Simulation summary

free-standing (100) slab of nonpolar orthorhombic (Pbcn) HfO2 with 6 cation layers, planes indexed using lattice constants 4.9, 5.7, 5.2 Å, after adsorption of 2 H2O on each face of the 30 Å² cell / r2SCAN+rVV10 (remark: not checked against measurements) / cation sublattice layer spacing L1–L2 (L1 at the surface, both faces averaged) 2.460 Å / cation sublattice layer spacing L2–L3 (L1 at the surface, both faces averaged) 2.449 Å / cation sublattice layer spacing L3–L4 (L1 at the surface, both faces averaged) 2.451 Å